Calculated properties

compound, symmetry, case, experiment, functional, remark, result
lithium palladium hydride LiPdH2, "P4/mmm, No. 123", -, -, "r2SCAN, harmonic", -, "lowest zone-center optical phonon frequency from r2SCAN (imaginary modes shown as negative) -67 cm-1; max. phonon frequency at q = 0 (r2SCAN, without NAC) 1174 cm-1; lowest r2SCAN phonon frequency at zone-boundary points q = G/2 (negative if imaginary) -506 cm-1; frequency of the leading phonon instability in r²SCAN (negative, 0 if no mode is unstable) -506 cm-1; highest phonon frequency calculated with r2SCAN 1174 cm-1"
ScHfCu2, Fm-3m, -, -, r²SCAN, -, enthalpy of formation -0.16 eV/atom
TeSe2, P-1, -, -, r2SCAN+rVV10, -, enthalpy of formation 0.00 eV/atom
Cu2Be13Te14, P2221, -, -, r2SCAN+rVV10, -, K_0 63 GPa
magnesium phosphide MgP4, "P2_1/c, No. 14", -, "density 2.56 g/cm³ (CdP4 type, powder, directly measured density)", r²SCAN, -, volumetric mass density 2.50 g/cm3; E_compound − E_competing phases -110 meV per atom; crystal binding energy relative to isolated atoms 3.46 eV/atom
BiSnTe, P-3m1, -, -, r2SCAN+rVV10, -, volume per atom 33.8 Å³ per atom
ZnGa2GeP4, I-4, -, -, r²SCAN, -, volume per atom 20.1 Å³ per atom
intermetallic Ti2Co3Sn2, "R3m, No. 160", -, -, r²SCAN, -, enthalpy of formation -0.35 eV/atom
titanium tantalum oxide Ti2Ta2O9, "Cmmm, No. 65", -, -, HSE06, -, volume per atom 12.6 Å³ per atom
nickel chromium oxide Ni6CrO8, "Immm, No. 71", -, -, r2SCAN+U+rVV10, -, enthalpy of formation -1.32 eV/atom
MgNbRuIn, F-43m, -, -, HSE06, -, calculated energy gap 1.04 eV
FeTi4Ge2TaO16, C2/m, -, -, r2SCAN+U, -, lowest optical phonon frequency at Γ 96 cm-1
NaTaO2, R3m, -, -, r²SCAN, -, enthalpy of formation -2.41 eV/atom
RbKBaCu, P-3m1, -, -, r²SCAN, -, K_0 7 GPa
MgTi2N3, P-3m1, spin-orbit: if heavy, -, r²SCAN, -, "electrical resistivity due to phonon scattering at room temperature in the direction of highest conductivity (r²SCAN plus any spin-orbit coupling correction) 52.93 μΩ cm; ratio of worst-direction to best-direction resistivity in r2SCAN, after any SOC correction 3.91; phonon-limited resistivity at 77 K from the Ziman formula (r2SCAN, including any spin-orbit correction) 6.66 μΩ cm; temperature coefficient of resistivity (TCR) due to electron-phonon scattering at room temperature 0.418 % per K; Drude momentum relaxation time of electrons at room temperature in r2SCAN, with any spin-orbit coupling correction included 4.3 fs; ω_p (r2SCAN + SOC correction, if any) 4.02 eV"
IrSiS, P21/c, -, -, r2SCAN+rVV10, -, volume per atom 15.6 Å³ per atom
CdZnGe2O6, R3, "temperature: 300, bands: hse06, carriers: electrons, doping: 19", -, "AMSET (r2SCAN's bands fitted to HSE06's, with spin-orbit coupling)", -, "Seebeck coefficient calculated with AMSET at room temperature and an electron concentration of 10¹⁹ cm⁻³ -102 μV/K; maximum n-type power factor at room temperature (AMSET) 3.3 μW/(cm K²); maximum n-type power factor along the best axis at room temperature (AMSET) 3.3 μW/(cm K²); AMSET n-type PF_best/PF_worst at room temperature and the optimal doping for the best axis 1.0; zT_max (n-type, 300 K, assumed κ_lat) 0.09"
CsInGe2Br6, R3, -, -, r2SCAN+rVV10, -, enthalpy of formation -0.92 eV/atom
FeB4, Pnnm, species: O2, -, r²SCAN, -, energy released on O2 uptake 10.54 eV per molecule; first-step O2 uptake by mass 8.1 %
ZnPtW2S8, P42/mcm, -, -, HSE06+D3, -, volume per atom 24.0 Å³ per atom
CsAsTe, P-421c, (211) surface, -, r2SCAN+rVV10, perhaps lowered by a distortion, γ_surf 0.26 J m⁻²
intermetallic TcGa2Sn, "P-42_1m, No. 113", -, -, r2SCAN+rVV10, -, K_0 117 GPa
HfPo2Te3, "Cmcm, No. 63", -, -, vdW-DF-cx, -, net magnetic moment μ 0.00 μB per atom
intermetallic NaCd12In, "Fm-3c, No. 226", -, -, r²SCAN, -, enthalpy of formation -0.02 eV/atom